Calculated properties

Q: What does DFT-PBEsol give for MgPb2Se3 in #164 (+2.4% biaxial strain in the (0001) plane)?
A: The perpendicular strain ε_⊥ along the (0001) normal is -2.413 %.